First-principles data

Crystal	Symmetry	Case	Functional	Remark	Result
CrMoAs2(110) surface	Pmc21	t_film = 8.7 Å	DFT-PBEsol	doubtful	mean distance to the nearest neighbour 2.414 Å; distance between the film's outermost nuclei 7.820 Å; shortest distance between two atoms 2.357 Å
Sc4AgCu	P4/mmm	(110) surface, 9.1 Å film	DFT-r2SCAN	-	mean distance to the nearest neighbour 2.750 Å; distance between the film's outermost nuclei 6.919 Å; shortest distance between two atoms 2.639 Å
YScAgCu(110) surface	P4mm	t_film = 11.9 Å	DFT-r2SCAN	-	mean distance to the nearest neighbour 2.787 Å; distance between the film's outermost nuclei 9.847 Å; shortest distance between two atoms 2.640 Å
Ru4NiAl5(101) surface	P4/mmm	t_film = 11.7 Å	DFT-r2SCAN	-	mean distance to the nearest neighbour 2.498 Å; distance between the film's outermost nuclei 10.78 Å; shortest distance between two atoms 2.395 Å
Ir4CoAl5(110) surface	P4/mmm	t_film = 8.4 Å	DFT-PBEsol	-	mean distance to the nearest neighbour 2.507 Å; distance between the film's outermost nuclei 6.594 Å; shortest distance between two atoms 2.377 Å
Ta6Ru5Rh(100) surface	C2/m	t_film = 18.7 Å	DFT-r2SCAN	-	mean distance to the nearest neighbour 2.643 Å; distance between the film's outermost nuclei 16.90 Å; shortest distance between two atoms 2.569 Å
Pt3Cu4	C2/m	(100) surface, 15.6 Å film	DFT-r2SCAN	-	mean distance to the nearest neighbour 2.559 Å; distance between the film's outermost nuclei 14.69 Å; shortest distance between two atoms 2.522 Å
BaSr2Zn(110) surface	P4mm	t_film = 11.4 Å	DFT-r2SCAN	-	mean distance to the nearest neighbour 3.499 Å; distance between the film's outermost nuclei 8.870 Å; shortest distance between two atoms 3.229 Å
AgZn4	I4/m	(110) surface, 13.0 Å film	DFT-r2SCAN	-	mean distance to the nearest neighbour 2.646 Å; distance between the film's outermost nuclei 11.92 Å; shortest distance between two atoms 2.597 Å
IrPdSi2(010) surface	Pmc21	t_film = 18.2 Å	DFT-r2SCAN	-	mean distance to the nearest neighbour 2.404 Å; distance between the film's outermost nuclei 17.17 Å; shortest distance between two atoms 2.372 Å
AgAuS2(010) surface	C2/m	t_film = 5.4 Å	DFT-r2SCAN	-	mean distance to the nearest neighbour 2.365 Å; distance between the film's outermost nuclei 3.306 Å; shortest distance between two atoms 2.351 Å
Al4NP3(11-20) surface	R3m	t_film = 7.4 Å	DFT-PBEsol	-	mean distance to the nearest neighbour 2.152 Å; distance between the film's outermost nuclei 6.297 Å; shortest distance between two atoms 1.815 Å
Ti2Ta4Nb(010) surface	P-1	t_film = 18.3 Å	DFT-r2SCAN	-	mean distance to the nearest neighbour 2.750 Å; distance between the film's outermost nuclei 17.05 Å; shortest distance between two atoms 2.627 Å
MoCr	-	(010)-cut slab, around 11 Å thick, {110} surface in the parent cubic setting, substitutional Ti on the outermost Cr sites	DFT-PBEsol	-	mean distance to the nearest neighbour 2.571 Å; height between the outermost atoms 8.610 Å; distance from a replaced site to the nearest atom of the rest of the film 2.571 Å
SrPdSb(11-20) surface	P63/mmc	t_film = 11.2 Å	DFT-r2SCAN	-	mean distance to the nearest neighbour 2.827 Å; distance between the film's outermost nuclei 9.397 Å; shortest distance between two atoms 2.550 Å
RhPd3As8(0001) surface	R-3	t_film = 3.5 Å	DFT-r2SCAN	-	mean distance to the nearest neighbour 2.534 Å; distance between the film's outermost nuclei 1.583 Å; shortest distance between two atoms 2.508 Å
Li2HgSiSe4	I-42m	(100) surface, 14.3 Å film	DFT-HSE06	-	mean distance to the nearest neighbour 2.365 Å; distance between the film's outermost nuclei 14.09 Å; shortest distance between two atoms 2.239 Å
Fe3Ir	Pmmn	(100) surface, 8.0 Å film	DFT-PBEsol	doubtful	mean distance to the nearest neighbour 2.460 Å; distance between the film's outermost nuclei 6.054 Å; shortest distance between two atoms 2.409 Å
Ti5Sb3(101) surface	I4/mcm	t_film = 9.6 Å	DFT-r2SCAN	-	mean distance to the nearest neighbour 2.740 Å; distance between the film's outermost nuclei 8.164 Å; shortest distance between two atoms 2.684 Å
RaCd2P2(11-20) surface	P-3m1	t_film = 6.6 Å	DFT-HSE06	-	mean distance to the nearest neighbour 2.732 Å; distance between the film's outermost nuclei 4.800 Å; shortest distance between two atoms 2.588 Å
AuCu5Sn6(11-20) surface	R-3	t_film = 10.8 Å	DFT-r2SCAN	-	mean distance to the nearest neighbour 2.572 Å; distance between the film's outermost nuclei 9.336 Å; shortest distance between two atoms 2.476 Å
InSn2	-	(001) film, about 7 Å thick, with Si for the outermost Sn	DFT-PBEsol	-	mean distance to the nearest neighbour 2.861 Å; height between the outermost atoms 3.370 Å; distance from a replaced site to the nearest atom of the rest of the film 2.861 Å
Hf4MoGe3(101) surface	I4/mcm	t_film = 9.3 Å	DFT-r2SCAN	-	mean distance to the nearest neighbour 2.678 Å; distance between the film's outermost nuclei 8.076 Å; shortest distance between two atoms 2.495 Å
WMo2Ge4Si2(010) surface	Fmm2	t_film = 12.1 Å	DFT-r2SCAN	-	mean distance to the nearest neighbour 2.580 Å; distance between the film's outermost nuclei 10.98 Å; shortest distance between two atoms 2.399 Å